Computed values

Q: What does ωB97M-V/SMD//B3LYP-D4 with 12 explicit outer waters and a learned potential's vibrations give for the aqueous conversion of [Ru(C3H5O3)(H2O)4]²⁺ (octahedral, doublet, ligand bound by 1 alcohol OH and 1 carboxyl O, protonated at coordinated alcohol O) to [Ru(C3H5O3)(H2O)5]²⁺ (octahedral, doublet, ligand bound by 1 alcohol O, protonated at carboxyl O) (balanced by liquid water; ligand, in any protonation state: L-lactate) (remark: not checked against measurements; unsure by about 10 kJ/mol; a structure keeps a stray imaginary mode)?
A: The standard free energy change ΔG° at 25 °C is 6.0 kJ mol⁻¹.

Task: estimate the ωB97M-V/SMD//B3LYP-D4 with 12 explicit outer waters and a learned potential's vibrations result for the aqueous conversion of [Co(C6H4O2)(H2O)4] (octahedral, quartet, ligand bound by 2 phenolic O) to [Co(C6H4O2)(H2O)3] (trigonal bipyramidal, quartet, ligand bound by 2 phenolic O) (balanced by liquid water; ligand, in any protonation state: catecholate) (remark: not checked against measurements; unsure by about 10 kJ/mol).
Answer: standard free energy change ΔG° at 25 °C 32.0 kJ mol⁻¹

Task: estimate the r2SCAN-D4/SMD//B3LYP-D4 with no outer waters result for the aqueous conversion of [Mn(OH)(H2O)5]⁺ (octahedral, sextet) to [Mn(OH)(H2O)3]⁺ (tetrahedral, sextet) (reaction balanced with liquid water) (remark: not checked against measurements).
Answer: standard free energy change ΔG° at 25 °C 22.7 kJ mol⁻¹

Q: What does ωB97M-V/SMD//B3LYP-D4 with no outer waters give for the aqueous conversion of [Zn(CN)(H2O)5]⁺ (octahedral, singlet, ligand bound by 1 C) to [Zn(CN)(H2O)3]⁺ (tetrahedral, singlet, ligand bound by 1 C) (balanced by liquid water; ligand, in any protonation state: cyanide) (remark: not checked against measurements)?
A: The standard free energy change ΔG° at 25 °C is 4.3 kJ mol⁻¹.

Q: What does LC-ωPBE-D3(BJ)/SMD//B3LYP-D4 with no outer waters give for the aqueous conversion of [Fe(CH3N5)(OH)2(H2O)3]⁺ (distorted octahedral, sextet, ligand bound by 1 ring N, protonated at ring N) to [Fe(CH3N5)(OH)2(H2O)2]⁺ (square pyramidal, sextet, ligand bound by 1 ring N, protonated at ring N) (balanced by liquid water; ligand, in any protonation state: 5-aminotetrazolate) (remark: not checked against measurements)?
A: The standard free energy change ΔG° at 25 °C is 3.4 kJ mol⁻¹.

Q: What does ωB97M-V/SMD//B3LYP-D4 with no outer waters give for the aqueous conversion of [La(C5H7O2)(H2O)7]²⁺ (tricapped trigonal prismatic, singlet, ligand bound by 2 carbonyl O) to [La(C5H7O2)(H2O)5]²⁺ (capped octahedral, singlet, ligand bound by 2 carbonyl O) (balanced by liquid water; ligand, in any protonation state: acetylacetonate) (remark: not checked against measurements)?
A: The standard free energy change ΔG° at 25 °C is 9.4 kJ mol⁻¹.

Q: What does LC-ωPBE-D3(BJ)/SMD//B3LYP-D4 with no outer waters give for the aqueous conversion of [Ta(SO3)(OH)3(H2O)] (distorted octahedral, singlet, ligand bound by 2 O) to [Ta(HSO3)(OH)4(H2O)] (octahedral, singlet, ligand bound by 1 O, protonated at O) (balanced by liquid water; ligand, in any protonation state: sulfite) (remark: not checked against measurements)?
A: The standard free energy change ΔG° at 25 °C is 19.9 kJ mol⁻¹.

Q: What does PBE0-D3(BJ)/SMD//B3LYP-D4 with no outer waters give for the aqueous conversion of [In(C3H2O4)(OH)(H2O)3] (octahedral, singlet, ligand bound by 2 carboxyl O) to [In(C3H2O4)(OH)(H2O)4] (octahedral, singlet, ligand bound by 1 carboxyl O) (balanced by liquid water; ligand, in any protonation state: malonate) (remark: not checked against measurements)?
A: The standard free energy change ΔG° at 25 °C is 28.2 kJ mol⁻¹.

Task: estimate the r2SCAN-D4/SMD//B3LYP-D4 with no outer waters result for the aqueous conversion of [Sn(OH)2(H2O)] (distorted trigonal pyramidal, singlet) to [Sn(OH)2] (bent, singlet) (balanced by liquid water) (remark: not checked against measurements).
Answer: standard free energy change ΔG° at 25 °C 15.8 kJ mol⁻¹

Q: What does r2SCAN-D4/SMD//B3LYP-D4 with no outer waters give for the aqueous conversion of [Bi(OH)2(H2O)4]⁺ (roughly octahedral, singlet) to [Bi(OH)2(H2O)2]⁺ (seesaw, singlet) (balanced by liquid water) (remark: not checked against measurements)?
A: The standard free energy change ΔG° at 25 °C is -12.7 kJ mol⁻¹.

Q: What does r2SCAN-D4/SMD//B3LYP-D4 with no outer waters give for the aqueous conversion of [WO2(C4H4O6)(OH)]⁻ (distorted octahedral, singlet, ligand bound by 1 alcohol O and 2 carboxyl O, protonated at alcohol O and carboxyl O) to [WO(C4H3O6)(OH)2]⁻ (octahedral, singlet, ligand bound by 2 alcohol O and 1 carboxyl O, protonated at carboxyl O) (balanced by liquid water; ligand, in any protonation state: L-tartrate) (remark: not checked against measurements)?
A: The standard free energy change ΔG° at 25 °C is -2.4 kJ mol⁻¹.

Q: What does r2SCAN-D4/SMD//B3LYP-D4 with no outer waters give for the aqueous conversion of [Pb(C2H4O7P2)(H2O)]²⁻ (distorted pyramidal, with the ion at the apex, singlet, ligand bound by 3 phosphoryl O, protonated at alcohol O) to [Pb(C2H4O7P2)(H2O)2]²⁻ (seesaw, singlet, ligand bound by 2 phosphoryl O, protonated at alcohol O) (balanced by liquid water; ligand, in any protonation state: 1-hydroxyethane-1,1-diphosphonate) (remark: not checked against measurements)?
A: The standard free energy change ΔG° at 25 °C is 6.5 kJ mol⁻¹.

Q: What does PBE0-D3(BJ)/SMD//B3LYP-D4 with no outer waters give for the aqueous conversion of [Cu(C4H5O6)(H2O)5]⁺ (octahedral, doublet, ligand bound by 1 carboxyl O, protonated at alcohol O ×2 and carboxyl O) to [Cu(C4H5O6)(H2O)3]⁺ (octahedral, doublet, ligand bound by 1 alcohol OH and 2 carboxyl O, protonated at alcohol O, carboxyl O and coordinated alcohol O) (balanced by liquid water; ligand, in any protonation state: L-tartrate) (remark: not checked against measurements)?
A: The standard free energy change ΔG° at 25 °C is -2.6 kJ mol⁻¹.

Q: What does ωB97M-V/SMD//B3LYP-D4 with 12 explicit outer waters and a learned potential's vibrations give for the aqueous conversion of [Cd(NH2OH)2(H2O)5]²⁺ (capped trigonal prismatic, singlet, ligand bound by 1 O on N and 1 amine N, protonated at O on N and amine N) to [Cd(NH2OH)2(H2O)4]²⁺ (octahedral, singlet, ligand bound by 2 amine N, protonated at O on N ×2) (balanced by liquid water; ligand, in any protonation state: hydroxylamine) (remark: not checked against measurements; unsure by about 10 kJ/mol)?
A: The standard free energy change ΔG° at 25 °C is 7.0 kJ mol⁻¹.

Task: estimate the LC-ωPBE-D3(BJ)/SMD//B3LYP-D4 with no outer waters result for the aqueous conversion of [Ca(C2H4NO2)(H2O)5]⁺ (pentagonal bipyramidal, singlet, ligand bound by 2 carboxyl O) to [Ca(C2H4NO2)(H2O)5]⁺ (pentagonal bipyramidal, singlet, ligand bound by 1 amine N and 1 carboxyl O) (ligand, in any protonation state: glycinate) (remark: not checked against measurements).
Answer: standard free energy change ΔG° at 25 °C -3.7 kJ mol⁻¹

Task: estimate the PBE0-D3(BJ)/SMD//B3LYP-D4 with no outer waters result for the aqueous conversion of [Ge(C6H5O7)(OH)2(H2O)]⁻ (octahedral, singlet, ligand bound by 1 alcohol O and 2 carboxyl O, protonated at carboxyl O) to [Ge(C6H5O7)(OH)2]⁻ (square pyramidal, singlet, ligand bound by 1 alcohol O and 2 carboxyl O, protonated at carboxyl O) (balanced by liquid water; ligand, in any protonation state: citrate) (remark: not checked against measurements).
Answer: standard free energy change ΔG° at 25 °C 5.1 kJ mol⁻¹

Task: estimate the r2SCAN-D4/SMD//B3LYP-D4 with no outer waters result for the aqueous conversion of [Y(HO2)2(H2O)5]⁺ (distorted tricapped trigonal prismatic, singlet, ligand bound by 2 O and 2 OH, protonated at coordinated O ×2) to [Y(HO2)2(H2O)6]⁺ (capped square antiprismatic, singlet, ligand bound by 2 O and 1 OH, protonated at O and coordinated O) (balanced by liquid water; ligand, in any protonation state: peroxide) (remark: not checked against measurements).
Answer: standard free energy change ΔG° at 25 °C 12.6 kJ mol⁻¹

Q: What does ωB97M-V/SMD//B3LYP-D4 with no outer waters give for the aqueous conversion of [In(NH3)(OH)(H2O)4]²⁺ (octahedral, singlet) to [In(NH3)(OH)(H2O)3]²⁺ (trigonal bipyramidal, singlet) (balanced by liquid water) (remark: not checked against measurements)?
A: The standard free energy change ΔG° at 25 °C is 22.5 kJ mol⁻¹.

Task: estimate the LC-ωPBE-D3(BJ)/SMD//B3LYP-D4 with no outer waters result for the aqueous conversion of [RuO(O2)(OH)2(H2O)] (trigonal bipyramidal, triplet, ligand bound by 1 O) to [RuO(HO2)(OH)3] (trigonal bipyramidal, singlet, ligand bound by 1 O, protonated at O) (balanced by liquid water; ligand, in any protonation state: peroxide) (remark: not checked against measurements; a ligand is largely a radical, so the oxidation state is only formal).
Answer: standard free energy change ΔG° at 25 °C 30.7 kJ mol⁻¹

Q: What does LC-ωPBE-D3(BJ)/SMD//B3LYP-D4 with no outer waters give for the aqueous conversion of [Si(C4H4O5)(OH)2(H2O)] (trigonal bipyramidal, singlet, ligand bound by 1 alcohol O and 1 carboxyl O, protonated at carboxyl O) to [Si(C4H4O5)(OH)2] (tetrahedral, singlet, ligand bound by 1 alcohol O and 1 carboxyl O, protonated at carboxyl O) (balanced by liquid water; ligand, in any protonation state: L-malate) (remark: not checked against measurements)?
A: The standard free energy change ΔG° at 25 °C is -5.5 kJ mol⁻¹.

Task: estimate the ωB97M-V/SMD//B3LYP-D4 with 12 explicit outer waters and a learned potential's vibrations result for the aqueous conversion of [Ge(C2H3O2)(C2H4O2)(OH)3] (trigonal bipyramidal, singlet, ligand bound by 2 carboxyl O, protonated at carboxyl O) to [Ge(C2H3O2)(C2H4O2)(OH)3(H2O)] (octahedral, singlet, ligand bound by 2 carboxyl O, protonated at carboxyl O) (balanced by liquid water; ligand, in any protonation state: acetate) (remark: not checked against measurements; unsure by about 10 kJ/mol).
Answer: standard free energy change ΔG° at 25 °C 12.0 kJ mol⁻¹

Q: What does PBE0-D3(BJ)/SMD//B3LYP-D4 with no outer waters give for the aqueous conversion of [Cd(CH2N5)(H2O)5]⁺ (distorted octahedral, singlet, ligand bound by 1 ring N) to [Cd(CH2N5)(H2O)4]⁺ (square pyramidal, singlet, ligand bound by 1 ring N) (balanced by liquid water; ligand, in any protonation state: 5-aminotetrazolate) (remark: not checked against measurements)?
A: The standard free energy change ΔG° at 25 °C is 3.3 kJ mol⁻¹.

Task: estimate the ωB97M-V/SMD//B3LYP-D4 with no outer waters result for the aqueous conversion of [Cu(HS)(H2O)] (linear, singlet) to [Cu(HS)(H2O)2] (T-shaped, singlet) (balanced by liquid water; ligand, in any protonation state: sulfide) (remark: not checked against measurements).
Answer: standard free energy change ΔG° at 25 °C 6.1 kJ mol⁻¹

Task: estimate the LC-ωPBE-D3(BJ)/SMD//B3LYP-D4 with no outer waters result for the aqueous conversion of [In(C6H5O7)(OH)(H2O)2]⁻ (distorted octahedral, singlet, ligand bound by 1 alcohol OH and 2 carboxyl O, protonated at coordinated alcohol O) to [In(C6H5O7)(OH)(H2O)]⁻ (trigonal bipyramidal, singlet, ligand bound by 1 alcohol O and 2 carboxyl O, protonated at carboxyl O) (balanced by liquid water; ligand, in any protonation state: citrate) (remark: not checked against measurements).
Answer: standard free energy change ΔG° at 25 °C 10.9 kJ mol⁻¹